Re3 cluster on H-terminated Si(111) (one H per top Si atom), putative ground state, reactive adsorption included by r2SCAN+rVV10 (remark: this method missed its lab check; it reacts with the surface, and a lower structure may well be missing) → cluster binding energy per atom vs. separated adatoms on the surface (positive = bound) 0.76 eV, per-atom energy with the bulk metal as zero 2.77 eV, per-atom atomisation energy of the adsorbed cluster into gas-phase atoms, leaving the clean slab 5.19 eV
gaseous CHCCHCCCHCHO, N2 bath gas at 100 Pa, reactant at 10 Pa by unimolecular rate theory on r2SCAN-D4//PBE0-D3(BJ) (remark: the same calculation in ωB97M-V missed its lab check on main-group rates; faster routes may be missing) → log10 of the upper-bound overall first-order rate of one-step unimolecular decomposition in s⁻¹ at 100 °C -23.9, log10 of the upper-bound overall first-order rate of one-step unimolecular decomposition in s⁻¹ at 200 °C -15.1, log10 of the upper-bound overall first-order rate of one-step unimolecular decomposition in s⁻¹ at 300 °C -9.2, log10 of the upper-bound overall first-order rate of one-step unimolecular decomposition in s⁻¹ at 400 °C -4.9, lower bound on the temperature at which the total one-step unimolecular decomposition rate reaches 0.01 s⁻¹ 495 °C
SiCl2CH3 adsorbed on Ni(111) by RPBE//rev-vdW-DF2 (remark: the same calculation in rev-vdW-DF2 missed its lab check) → reaction energy of formation from gaseous CH4, SiH4, HCl and H2 -1.45 eV
amorphous oxide of Ga and Zn in the atomic ratio 2:1, Zn atom (bonded to 4 O at 1.84 to 2.05 Å), no defects, quench #2 by LAK on r2SCAN geometries (remark: such values missed their lab check; a learned potential made the glass) → zinc-67 quadrupolar coupling C_Q 31.5 MHz
dissociation of adsorbed CH2CHCC into adsorbed CHCHCC and H on Mo(321) by rev-vdW-DF2 → breaking C-H bond distance at the TS 1.63 Å, ν‡ (magnitude of the imaginary frequency, fixed slab) 1045 1/cm, net charge on the adsorbate at the saddle point (Bader partitioning) -1.99 e, zero-point energy correction to the forward activation energy -0.15 eV
amorphous oxide of In and Ga in the atomic ratio 1:2, H atom (of a hydroxyl; nearest O at 0.970 and 2.53 Å; its O has Ga at 1.97 Å (which has 5 O), Ga at 1.99 Å (6 O)) at interstitial H (charge +1; as a hydroxyl; nearest metals Ga at 2.5 Å, Ga at 2.5 Å, Ga at 2.7 Å, Ga at 3.3 Å and Ga at 3.5 Å) by LAK on r2SCAN geometries (remark: such values missed their lab check, which had only other elements; a learned potential made the glass) → ²H C_Q 0.288 MHz, ηQ 0.01
Sn-substituted SiGe (F-43m, 3.7% Sn occupancy on the Si site, 8.7×10²⁰ cm⁻³), periodically doped ordered alloy, neutral impurities, r2SCAN cell parameters from before doping, excluding SOC by TASK on r2SCAN geometries (remark: not checked against measurements) → calculated host bandgap before doping 1.105 eV, calculated energy gap between the highest occupied and lowest unoccupied bands of the doped cell on the k-point mesh 1.053 eV
clean Co(0001), C atom (in C2H5; bonded to 2 H and C, and to 3 Co of the surface) of reacted EtI (split into C2H5 (on Co) and I (on Co)), adsorbate coverage of 1.19 per nm² by PBEsol ΔSCF on r2SCAN+rVV10 geometries (remark: not checked against measurements; other products may be lower) → core-level C 1s binding-energy shift (relative to C bonded to 2 H, C and I in gaseous EtI, after adding the adsorbate-free surface's work function) -2.25 eV
amorphous In-Ga-Zn oxide (In:Ga:Zn = 1:3:2), Zn atom (bonded to 5 O; to 4 O without the defect; 2.67 Å from the defect) at interstitial H (charge -1; as a hydroxyl; nearest metals Ga at 2.4 Å, Zn at 2.7 Å, Ga at 2.9 Å, In at 3.1 Å and In at 3.2 Å) by r2SCAN meta-GGA (remark: such values missed their lab check; a learned potential made the glass; metals trap two of the electrons, and in HSE06 such forms are almost never as stable as charge +1; includes a lasting rearrangement of the glass) → zinc-67 quadrupolar coupling C_Q 19.4 MHz, ηQ 0.88
gaseous W2(O2CCF3)4, from the crystal with space group P-1, 1 formula unit per primitive cell, hypothetical packing copied from the Mo analogue by rev-vdW-DF2 → total dipole moment 0.00 D, mean distance between bonded tungsten and oxygen atoms 2.068 Å, mean bridged W-W distance 2.200 Å
low-density amorphous InGaZnO4 (5.24 g/cm³), Ga atom (bonded to 4 O; 3.65 Å from the defect) at interstitial H (charge +1; as a hydroxyl; nearest metals Zn at 2.4 Å, In at 2.6 Å, Zn at 2.6 Å, Zn at 2.8 Å and In at 2.9 Å) by HSE06 on r2SCAN geometries (remark: such values missed their lab check; a learned potential made the glass) → ⁷¹Ga NMR quadrupolar coupling parameter C_Q 16.6 MHz
gas-phase reaction SiMe3(NHiPr) → SiMe3(NH2) + propene by ωB97M-V//PBE0-D3(BJ) (remark: not checked against measurements) → molar enthalpy of reaction, Δ_rH_m, at 298 K 66.5 kJ mol⁻¹, ΔG (298 K, 1 bar) 14 kJ mol⁻¹, ΔG (500 K, 1 bar) -24 kJ mol⁻¹, ΔG (700 K, 1 bar) -62 kJ mol⁻¹
Si nitride Si-N bond cleavage by HF + H3O⁺ (Si(NH2)3-NHSiH3 cluster, water as solvent), reactants plus 3 explicit H2O, preformed etchant complex conc. 1 M, associative mechanism by PBE0-D3(BJ)/SMD//B3LYP-D4 (remark: this method missed its lab check; in ωB97M-V/SMD it lies below a neighboring minimum, so is no barrier from that side) → G(TS4) − G(separated reactants) for H transfer at 25 °C -116.9 kJ mol⁻¹
adsorbed CCHCHCC on Ru(10-15) by rev-vdW-DF2 → nearest-neighbour C_ads–Ru_surf distance 2.01 Å, d_max(C-C) within the adsorbate 1.46 Å, length of the longest C-H bond within the adsorbed species 1.10 Å
fluorinated rutile SnO2(110), with 9.3 F per nm², reaction Sn* + 4 F* + Hhfac(g) → Sn vacancy + SnF3(hfac)(g) + HF(g) at a top Sn atom (originally bonded to 5 O and 1 F), 1.29 nm² cell by r2SCAN+rVV10 (remark: this method missed its lab check on which materials etch; sensitive to the slab's thickness) → net reaction energy per atom removed 5.73 eV
HfZrO4 (Pc), interstitial H next to interstitial O, polar orthorhombic phase, Hf and Zr in alternate (001) planes, charge -3, C1 symmetry by RPBE at r2SCAN's lattice → smallest bond length r(H–Zr) at the defect centre (96-site cell, one-point Brillouin-zone sampling) 1.920 Å, average O–Zr bond length (2 bonds of the defect O, 96-site supercell, single k-point) 2.075 Å
dissociation of adsorbed WOF4 into adsorbed WF4 and O on W(110) by rev-vdW-DF2 (remark: this method missed its lab check) → activation energy from the adsorbed reactant 0.14 eV, ETS − E(gas-phase reactant) -2.73 eV
V2B3 (Cmcm), single-crystalline, (111) top surface, I ∥ [10-1], specularity parameter p = 0 at all surfaces by r2SCAN + a Boltzmann size-effect model (remark: not checked against measurements; its bulk resistivity comes from a calculation that missed its lab check) → electrical resistivity at T = 295 K for a square cross-section interconnect line with 5 nm width 25.6 μΩ-cm, electrical resistivity at T = 295 K for a square cross-section interconnect line with 10 nm width 18.6 μΩ-cm, electrical resistivity at T = 295 K for a square cross-section interconnect line with 20 nm width 15.0 μΩ-cm
dissociative electron attachment to gas-phase SbH yielding H⁻ and Sb by r2SCAN-D4//ωB97X-D3(BJ) (remark: not checked against measurements) → thermochemical onset at 0 K 1.85 eV
hybrid organosilica glass (SiCOH) with CH2 substituted for one in four bridging oxygens (simulation cell Si32C16O48H32), one CH4 molecule by PBE0-D3(BJ) on r2SCAN+rVV10 geometries (remark: not checked against measurements; the glass is a bond-switching model) → energy of solution at the energetically preferred site (w.r.t. the free gas, negative means bound, median of 5 model cells) -0.33 eV
amorphous In-Ga-Zn oxide (In:Ga:Zn = 1:1:4), In atom (bonded to 5 O; 2.91 Å from the defect) at interstitial H (charge -1; as H on metal; nearest metals Zn at 1.7 Å, In at 1.9 Å, Zn at 2.5 Å, In at 2.9 Å and Zn at 3.2 Å) by r2SCAN meta-GGA (remark: such values missed their lab check, which had only other elements; a learned potential made the glass; usually not the lowest form at this charge) → ¹¹⁵In NQCC (C_Q) 101 MHz, ηQ 0.85
TiCl4* + H* → TiCl3* + HCl* on γ-TiAl(110) (Al termination) by harmonic transition-state theory on r2SCAN+rVV10//rev-vdW-DF2 (remark: the same calculation in rev-vdW-DF2 missed its lab check on barriers; the energy of spin polarization is rev-vdW-DF2's; the slab's lower magnetic state isn't used) → log10 of the forward rate constant in site⁻¹ s⁻¹ at 200 °C and unit coverages -11.2, log10 of the forward rate constant in site⁻¹ s⁻¹ at 300 °C and unit coverages -6.7, log10 of the forward rate constant in site⁻¹ s⁻¹ at 400 °C and unit coverages -3.5, log10 of the site-normalized backward rate constant in s⁻¹ at unit coverages, 300 °C 11.1
Al(CH3CH(CH2)CH3)2I on Al/Sc-terminated Al3Sc(111) by r2SCAN+rVV10//rev-vdW-DF2 (remark: the same calculation in rev-vdW-DF2 missed its lab check on binding energies; an adsorbate has partly split; some starts fell apart, so it may be short-lived) → adsorption free energy in the harmonic approximation at 200 °C and 10 Pa -0.65 eV, adsorption free energy in the harmonic approximation at 300 °C and 10 Pa -0.35 eV, adsorption free energy in the harmonic approximation at 400 °C and 10 Pa -0.05 eV
heavily cerium-doped SnO2 (P42/mnm) with 2.08% tin-site substitution (5.7×10²⁰ cm⁻³), periodic charge-neutral doping, pristine r2SCAN lattice constants, SOC not included by LAK on r2SCAN geometries (remark: not checked against measurements) → mean energy of the lowest Ce f level in the conduction band (above the valence band edge) 2.45 eV, bottom of the lowest Ce f level in the conduction band (above the valence band edge) 2.45 eV, top of the lowest Ce f level in the conduction band (above the valence band edge) 2.45 eV, filling of the lowest Ce f level in the conduction band 0.0 %, share on Ce of the lowest Ce f level in the conduction band 100 %